Simulation summary

CdAt₂ [R3̄m, No. 166], sheet, 1 ML | LAK (remark: doubtful) | electron effective mass 0.20 mₑ
TlAsS₂ [P1̄, No. 2], sheet, 1 ML | GLLB-SC | electron effective mass 5.29 mₑ
Bi₂STeI₂ [Pm, No. 6], sheet, N = 2 layers | r²SCAN+D3(BJ) | electron effective mass 0.26 mₑ
Zn₂MgCd₃Se₅Te [Cm, No. 8] | GGA-PBEsol | electron effective mass 0.08 mₑ
Ba₂PN₃ [P1̄, No. 2] | HISS+SOC | electron effective mass 0.68 mₑ
Nb₂ScYO₈ [I4̄, No. 82] | r2SCAN meta-GGA | electron effective mass 3.37 mₑ
ZrHf₂S₄Se₂ [C2, No. 5] | HSE06+D3 (remark: doubtful) | electron effective mass 0.57 mₑ
B₃AlNAsP₂ [Pm, No. 6] | r2SCAN meta-GGA | electron effective mass 0.39 mₑ
β-tridymite SiO2 [P63/mmc] | GGA-PBEsol | electron effective mass 0.59 mₑ; vs experiment: SiO2 (amorphous): electron mass 0.5 m_e (film, tunnelling effective mass, thermally grown thin oxide, Fowler-Nordheim tunnelling)
VTe₂H [R3m, No. 160], sheet, 1 ML | rVV10 | electron effective mass 0.67 mₑ
Sn2NiF6 [P-3], sheet, 1 layer | HSE06 hybrid DFT | electron effective mass 1.26 mₑ
MnUBa₂S₄O₂ [I4/mmm, No. 139] | HSE06 hybrid DFT (remark: doubtful) | electron effective mass 2.51 mₑ
BiAg₃Rb₂CsSb [R3m, No. 160] | r2SCAN meta-GGA | electron effective mass 0.32 mₑ
wurtzite-stannite ZnAg₂SiS₄ | r2SCAN meta-GGA | electron effective mass 0.23 mₑ
Cs4KNaAs2 [P-6m2] | MS1 | electron effective mass 0.20 mₑ
ZrAg₃KSeS₃ [R3m, No. 160] | MS-PBEl | electron effective mass 0.32 mₑ